Simulation summary

Formula & Space group & Case & Method & Remark & Result \\
\hline
Ta2Co3Sn intermetallic & - & (10-10)-cut slab, about 13 Å thick (on the ordered crystal's own axes), with Ni for the outermost Co & LDA & - & electronic density of states near the Fermi level (within about 0.2 eV) 1.255 states/eV per atom \\
CdZn3S3Se & #28 & neutral point defect V_Zn (next to 3 S and 1 Se), 32-atom cell, from the pure elements & r2SCAN & - & E_f 4.26 eV \\
sodium strontium ruthenium oxide (NaSr3RuO6) & #167 & point defect Fe_Ru, 1 in 4 & r2SCAN & not the ground state & net spin magnetization integrated over the cell 12 μ_B; largest local magnetic moment (spin contribution) 2.562 μ_B \\
lead tin selenide (PbSnSe2) & - & neutral point defect Se_Pb in a sheet, 36-atom cell & HSE06 & doubtful & ionization potential 6.08 eV \\